{"formula": "sinoite (Si₂N₂O)", "case": "substitutional B on the Si site next to an O-on-N antisite (B_Si–O_N), global-minimum configuration found for each charge state", "xc": "HSE06", "remark": "the pair may not be bound; not checked against measurements", "lowest principal value of the elastic dipole (positive if it expands the crystal) (charge -2, Fermi level at the valence band top) [eV]": -13.5, "middle principal value of the elastic dipole (positive if it expands the crystal) (charge -2, Fermi level at the valence band top) [eV]": 4.1, "highest principal value of the elastic dipole (positive if it expands the crystal) (charge -2, Fermi level at the valence band top) [eV]": 13.1}
{"formula": "cubic Sc₂O₃", "sg": "Ia3̄", "case": "substitutional N on the O site next to a vacant O site (N_O–Va_O), global-minimum configuration found for each charge state", "xc": "DD-r²SCAN", "remark": "not checked against measurements", "lowest principal value of the elastic dipole (positive if it expands the crystal) (charge -1, Fermi level at the valence band top) [eV]": 3.1, "middle principal value of the elastic dipole (positive if it expands the crystal) (charge -1, Fermi level at the valence band top) [eV]": 3.5, "highest principal value of the elastic dipole (positive if it expands the crystal) (charge -1, Fermi level at the valence band top) [eV]": 5.2}
{"formula": "monoclinic ZrO2", "sg": "P21/c", "case": "Al on Zr's site next to La on Zr's site, in its lowest form at each charge", "xc": "DD-r²SCAN", "remark": "not checked against measurements", "lowest principal value of the elastic dipole (positive if it expands the crystal) (charge -2, Fermi level at the valence band top) [eV]": -0.2, "middle principal value of the elastic dipole (positive if it expands the crystal) (charge -2, Fermi level at the valence band top) [eV]": 9.3, "highest principal value of the elastic dipole (positive if it expands the crystal) (charge -2, Fermi level at the valence band top) [eV]": 24.1}
{"formula": "wurtzite AlN", "sg": "P6₃mc", "case": "substitutional C on the N site next to substitutional Zr on the Al site (C_N–Zr_Al), global-minimum configuration found for each charge state", "xc": "HSE06", "remark": "not checked against measurements", "lowest principal value of the elastic dipole (positive if it expands the crystal) (charge -1, Fermi level at the valence band top) [eV]": 4.2, "middle principal value of the elastic dipole (positive if it expands the crystal) (charge -1, Fermi level at the valence band top) [eV]": 23.4, "highest principal value of the elastic dipole (positive if it expands the crystal) (charge -1, Fermi level at the valence band top) [eV]": 27.3}
{"formula": "theta-Al2O3", "sg": "C2/m", "case": "Ga on Al's site next to N on O's site, in its lowest form at each charge", "xc": "DD-r²SCAN", "remark": "not checked against measurements", "lowest principal value of the elastic dipole (positive if it expands the crystal) (charge +1, Fermi level at the valence band top) [eV]": -5.3, "middle principal value of the elastic dipole (positive if it expands the crystal) (charge +1, Fermi level at the valence band top) [eV]": 9.2, "highest principal value of the elastic dipole (positive if it expands the crystal) (charge +1, Fermi level at the valence band top) [eV]": 15.6}
{"formula": "BN", "sg": "F-43m", "case": "S on N's site next to S on N's site, in its lowest form at each charge", "xc": "r2SCAN", "remark": "not checked against measurements", "lowest principal value of the elastic dipole (positive if it expands the crystal) (charge 0) [eV]": 47.2, "middle principal value of the elastic dipole (positive if it expands the crystal) (charge 0) [eV]": 54.7, "highest principal value of the elastic dipole (positive if it expands the crystal) (charge 0) [eV]": 57.8}
{"formula": "diamond cubic Si", "sg": "Fd3̄m", "case": "substitutional S dopant next to a Cl interstitial defect (S_Si–Clᵢ), global-minimum configuration found for each charge state", "xc": "r2SCAN", "lowest principal value of the elastic dipole (positive if it expands the crystal) (charge +1, Fermi level at the valence band top) [eV]": 0.5, "middle principal value of the elastic dipole (positive if it expands the crystal) (charge +1, Fermi level at the valence band top) [eV]": 0.5, "highest principal value of the elastic dipole (positive if it expands the crystal) (charge +1, Fermi level at the valence band top) [eV]": 32.3}
{"formula": "4H-SiC", "case": "substitutional Sc on the Si site next to a native C interstitial (Sc_Si–Cᵢ), global-minimum configuration found for each charge state", "xc": "r2SCAN", "remark": "not checked against measurements", "lowest principal value of the elastic dipole (positive if it expands the crystal) (charge 0) [eV]": 9.8, "middle principal value of the elastic dipole (positive if it expands the crystal) (charge 0) [eV]": 28.9, "highest principal value of the elastic dipole (positive if it expands the crystal) (charge 0) [eV]": 45.2}
{"formula": "baddeleyite-type HfO₂", "case": "substitutional Ba on the Hf site next to substitutional Ta on the Hf site (Ba_Hf–Ta_Hf), global-minimum configuration found for each charge state", "xc": "DD-r²SCAN", "remark": "the supercell may bias an open shell's anisotropy; not checked against measurements", "lowest principal value of the elastic dipole (positive if it expands the crystal) (charge -2, Fermi level at the valence band top) [eV]": 15.2, "middle principal value of the elastic dipole (positive if it expands the crystal) (charge -2, Fermi level at the valence band top) [eV]": 24.3, "highest principal value of the elastic dipole (positive if it expands the crystal) (charge -2, Fermi level at the valence band top) [eV]": 35.7}
{"formula": "cubic Y₂O₃", "sg": "Ia3̄", "case": "substitutional Ti on the Y site (Ti_Y), global-minimum configuration found for each charge state", "xc": "HSE06", "remark": "the supercell may bias an open shell's anisotropy; not checked against measurements", "lowest principal value of the elastic dipole (positive if it expands the crystal) (charge 0) [eV]": -10.2, "middle principal value of the elastic dipole (positive if it expands the crystal) (charge 0) [eV]": -10.2, "highest principal value of the elastic dipole (positive if it expands the crystal) (charge 0) [eV]": -9.0}
{"formula": "zinc-blende ZnS", "sg": "F-43m", "case": "N on S's site next to a vacancy of S, in the lowest form on its migration path", "xc": "PBEsol", "remark": "not checked against measurements", "lowest principal value of the elastic dipole (positive if it expands the crystal) (charge +1, Fermi level at the valence band top) [eV]": -1.3, "middle principal value of the elastic dipole (positive if it expands the crystal) (charge +1, Fermi level at the valence band top) [eV]": -1.3, "highest principal value of the elastic dipole (positive if it expands the crystal) (charge +1, Fermi level at the valence band top) [eV]": 0.9}